First-principles data

According to LDA, anatase TiO$_2$:Gd (2 Gd replacing Ti, 1 O vacancy, 8-formula-unit cell) (lowest-energy arrangement identified, zero stress, space group P1, ideal anatase setting with a ≤ b, monodomain, clamped (constant-strain) response at 0 K) (remark: the same calculation in r2SCAN+rVV10 missed its lab check; the anatase cell is probably only metastable; the anatase cell is partly reconstructed) has an ε$_r$ along c between E = −1 and +1 MV/cm of 25.8, a field-induced polarisation along c at 1 MV/cm, stiffer sense of 2.19 μC/cm², a stored energy per unit volume at 1 MV/cm applied along c in the stiffer sense of 1.10 J/cm³, an induced dipole moment per unit volume at 1 MV/cm along +c or −c, whichever is dielectrically softer of 2.20 μC/cm² and an energy storage density at 1 MV/cm in the softer direction along the c axis of 1.10 J/cm³.
According to r2SCAN+rVV10 with PBEsol's Born charges and ε∞, rs-MgO (16-f.u. supercell, 4 Mg replaced with Be) (one quasi-random cell, (001) film clamped to the lattice of NbN, space group P1, pseudocubic axes a ≤ b, single domain at 0 K and fixed strain) (remark: not checked against measurements; the rock-salt cell is far from its ideal form; r2SCAN+rVV10 misses the rise in permittivity seen in real (Be,Mg)O films) has a large-signal ε$_r$ (E ⊥ film plane, ±1 MV/cm) of 9.52, an induced polarization along the film normal at E = 1 MV/cm (stiffer bias polarity) of 0.74 μC/cm² and an energy-storage density W at 1 MV/cm normal to the film in the stiffer sense of 0.37 J/cm³.
According to PBEsol, rutile TiO2 with 2 Nd for Ti and 1 O vacancy in 8 formula units (lowest arrangement found, stress-free, space group P1, the ideal rutile cell's axes a ≤ b, single domain at 0 K and fixed strain) (remark: the same calculation in r2SCAN+rVV10 missed its lab check; the rutile cell is partly reconstructed; undoped rutile TiO2 comes out much too soft) has an ε$_r$ along c between E = −1 and +1 MV/cm of 31.6, a field-induced polarisation along c at 1 MV/cm, stiffer sense of 2.66 μC/cm², a stored energy per unit volume at 1 MV/cm applied along c in the stiffer sense of 1.31 J/cm³, an induced dipole moment per unit volume at 1 MV/cm along +c or −c, whichever is dielectrically softer of 2.76 μC/cm² and an energy storage density at 1 MV/cm in the softer direction along the c axis of 1.37 J/cm³.
At the r2SCAN+rVV10 with PBEsol's Born charges and ε∞ level, the perovskite polymorph of CaHfO$_3$ (single-domain P21/m film, (001) orientation, biaxial strain of -2%, a ≤ b in pseudocubic notation, fixed cell at 0 K) (remark: not checked against measurements) shows a large-signal ε$_r$ (E ⊥ film plane, ±1 MV/cm) of 27.2, a P$_{ind}$ normal to the film (E = 1 MV/cm) of 2.32 μC/cm² and an out-of-plane W$_{st}$ at 1 MV/cm of 1.16 J/cm³.
According to PBEsol, a (100) superlattice of anatase TiO2 and HfO2 (1 and 1 cation planes in turn, stress-free, space group P21/m, the ideal anatase cell's axes, single domain at 0 K and fixed strain) (remark: the same calculation in r2SCAN+rVV10 missed its lab check) has an out-of-plane dielectric constant between fields of ±1 MV/cm of 22.4, an out-of-plane polarisation induced by a field of 1 MV/cm of 1.90 μC/cm² and an energy storage density at 1 MV/cm perpendicular to the layers of 0.95 J/cm³.
At the LDA level, TiO$_2$ rutile with mixed substitutional and interstitial Sc doping (3 Ti-site Sc and 1 Sc_i per 16 f.u.) (energetically most favorable arrangement found, no external stress, P1 space group, axes of the rutile parent cell with a ≤ b, single-domain fixed-cell response at 0 K) (remark: the same calculation in r2SCAN+rVV10 missed its lab check; the rutile cell can't hold a distortion that may lower it; undoped rutile TiO2 comes out much too soft) shows an ε$_r$ along c between E = −1 and +1 MV/cm of 58.6, a field-induced polarisation along c at 1 MV/cm, stiffer sense of 5.05 μC/cm², a stored energy per unit volume at 1 MV/cm applied along c in the stiffer sense of 2.53 J/cm³, an induced dipole moment per unit volume at 1 MV/cm along +c or −c, whichever is dielectrically softer of 5.15 μC/cm² and an energy storage density at 1 MV/cm in the softer direction along the c axis of 2.59 J/cm³.
At the PBEsol level, TiO$_2$:Al,Ta (rutile, 4 Al_Ti + 4 Ta_Ti in 8 f.u.) (lowest arrangement found, stress-free, space group P-421m, the ideal rutile cell's axes a ≤ b, single domain at 0 K and fixed strain) (remark: the same calculation in r2SCAN+rVV10 missed its lab check; undoped rutile TiO2 comes out much too soft) shows a differential permittivity along b averaged over fields from −1 to +1 MV/cm of 32.7, a P$_{ind}$ along b at 1 MV/cm of 2.80 μC/cm² and a b-axis energy storage density (ESD) at 1 MV/cm of 1.40 J/cm³.
At the r2SCAN+rVV10 with PBEsol's Born charges and ε∞ level, perovskite (SrTiO$_3$)_8 containing 1 substitutional Ba at Sr positions (R3m, fully optimized at zero pressure, pseudocubic axes ordered a ≤ b ≤ c, single-domain fixed-cell response at 0 K) (remark: this method missed its lab check; functionals disagree on how polar it is; seems to include a switch that may be irreversible; the cell is polar, so this may be a frozen ferroelectric's response; omits the quantum motion that keeps real SrTiO3 non-polar) shows an ε$_r$ along c between E = −1 and +1 MV/cm of 253, a field-induced polarisation along c at 1 MV/cm, stiffer sense of 11.41 μC/cm², a stored energy per unit volume at 1 MV/cm applied along c in the stiffer sense of 4.48 J/cm³, an induced dipole moment per unit volume at 1 MV/cm along +c or −c, whichever is dielectrically softer of 33.19 μC/cm² and an energy storage density at 1 MV/cm in the softer direction along the c axis of 4.80 J/cm³.
According to LDA, (Lu, F) co-doped rutile TiO$_2$ with 1 Lu replacing Ti and 1 F replacing O in 8 formula units (lowest-energy ordering found, stress-free Imm2 structure, ideal rutile setting with a ≤ b, clamped single-domain response at 0 K) (remark: the same calculation in r2SCAN+rVV10 missed its lab check; undoped rutile TiO2 comes out much too soft) has a differential permittivity along b averaged over fields from −1 to +1 MV/cm of 90.0, a polarization change ΔP along b under a field of 1 MV/cm applied in the stiffer sense of 7.65 μC/cm², an energy-storage density W at E = 1 MV/cm (E ∥ b, stiffer polarity) of 3.80 J/cm³, an induced dipole moment per unit volume at 1 MV/cm along the dielectrically softer sense of b of 8.11 μC/cm² and an energy storage density at 1 MV/cm along b, in the softer direction of 4.14 J/cm³.
At the PBEsol level, perovskite-type CaTiO$_3$ co-doped on the O sublattice with 1 N and 1 F per 8 formula units (lowest-energy config. found, stress = 0, SG P1, pseudocubic a ≤ b ≤ c, single domain, 0 K, const. strain) (remark: the same calculation in r2SCAN+rVV10 missed its lab check; functionals disagree on how polar it is; the cell is polar, so this may be a frozen ferroelectric's response; r2SCAN+rVV10 overestimates undoped CaTiO3's permittivity) shows a differential permittivity along b averaged over fields from −1 to +1 MV/cm of 136, a polarization change ΔP along b under a field of 1 MV/cm applied in the stiffer sense of 11.40 μC/cm², an energy-storage density W at E = 1 MV/cm (E ∥ b, stiffer polarity) of 5.05 J/cm³, an induced dipole moment per unit volume at 1 MV/cm along the dielectrically softer sense of b of 12.53 μC/cm² and an energy storage density at 1 MV/cm along b, in the softer direction of 5.54 J/cm³.
According to r2SCAN+rVV10 with PBEsol's Born charges and ε∞, rutile-structured TiO$_2$ ((110)-oriented film with 25% of the coherent strain on IrO$_2$, P42/mnm symmetry, axes of the ideal rutile cell, a ≤ b, monodomain at 0 K and fixed strain) (remark: this method missed its lab check; functionals disagree on whether it's polar; its symmetry isn't settled; one mode may be slightly unstable; undoped rutile TiO2 comes out much too soft) has a large-signal ε$_r$ (E ⊥ film plane, ±1 MV/cm) of 234, a P$_{ind}$ normal to the film (E = 1 MV/cm) of 20.62 μC/cm² and an out-of-plane W$_{st}$ at 1 MV/cm of 7.62 J/cm³.
At the PBEsol level, Al-substituted SrTiO$_3$ perovskite (2 Al replacing Ti, 1 O vacancy, 4-f.u. cell) (lowest arrangement found, stress-free, space group P4/mmm, pseudocubic axes a ≤ b ≤ c, single domain at 0 K and fixed strain) (remark: the same calculation in r2SCAN+rVV10 missed its lab check; omits the quantum motion that keeps real SrTiO3 non-polar) shows an ε$_r$ along c between E = −1 and +1 MV/cm of 79.6, a polarization change ΔP along c under an applied field of 1 MV/cm of 6.96 μC/cm² and a charged energy density for a c-axis field of 1 MV/cm of 3.28 J/cm³.
At the PBEsol level, rutile TiO2 with 2 Ga for Ti and 2 interstitial H in 8 formula units (lowest arrangement found, stress-free, space group P1, the ideal rutile cell's axes a ≤ b, single domain at 0 K and fixed strain) (remark: the same calculation in r2SCAN+rVV10 missed its lab check; undoped rutile TiO2 comes out much too soft) shows an ε$_r$ along c between E = −1 and +1 MV/cm of 98.0, a field-induced polarisation along c at 1 MV/cm, stiffer sense of 8.45 μC/cm², a stored energy per unit volume at 1 MV/cm applied along c in the stiffer sense of 4.13 J/cm³, an induced dipole moment per unit volume at 1 MV/cm along +c or −c, whichever is dielectrically softer of 8.74 μC/cm² and an energy storage density at 1 MV/cm in the softer direction along the c axis of 4.32 J/cm³.
According to LDA, anatase TiO$_2$ with 4 Ti replaced by Sn in a supercell of 8 formula units (one SQS supercell relaxed to zero stress, P2221 symmetry, parent anatase axes, a ≤ b, clamped single-domain response at 0 K) (remark: the same calculation in r2SCAN+rVV10 missed its lab check) has a differential permittivity along b averaged over fields from −1 to +1 MV/cm of 41.4, a P$_{ind}$ along b at 1 MV/cm of 3.58 μC/cm² and a b-axis energy storage density (ESD) at 1 MV/cm of 1.70 J/cm³.
According to r2SCAN+rVV10 with PBEsol's Born charges and ε∞, Ruddlesden-Popper Sr2TiO4 with 1 La for Sr and 1 Sc for Ti in 4 formula units (lowest arrangement found, stress-free, space group P1, the ideal Ruddlesden-Popper cell's axes a ≤ b, single domain at 0 K and fixed strain) (remark: this method missed its lab check; the cell is polar, so this may be a frozen ferroelectric's response) has a differential permittivity along b averaged over fields from −1 to +1 MV/cm of 61.1, a polarization change ΔP along b under a field of 1 MV/cm applied in the stiffer sense of 5.24 μC/cm², an energy-storage density W at E = 1 MV/cm (E ∥ b, stiffer polarity) of 2.47 J/cm³, an induced dipole moment per unit volume at 1 MV/cm along the dielectrically softer sense of b of 5.41 μC/cm² and an energy storage density at 1 MV/cm along b, in the softer direction of 2.56 J/cm³.
According to LDA, SrTiO$_3$ perovskite with 2 N on O sites and 1 oxygen vacancy per 4 f.u. (lowest-energy config. found, stress = 0, SG P1, pseudocubic a ≤ b ≤ c, single domain, 0 K, const. strain) (remark: the same calculation in r2SCAN+rVV10 missed its lab check; the cell is polar, so this may be a frozen ferroelectric's response; omits the quantum motion that keeps real SrTiO3 non-polar) has an ε$_r$ along c between E = −1 and +1 MV/cm of 63.9, a field-induced polarisation along c at 1 MV/cm, stiffer sense of 4.83 μC/cm², a stored energy per unit volume at 1 MV/cm applied along c in the stiffer sense of 2.30 J/cm³, an induced dipole moment per unit volume at 1 MV/cm along +c or −c, whichever is dielectrically softer of 6.32 μC/cm² and an energy storage density at 1 MV/cm in the softer direction along the c axis of 3.25 J/cm³.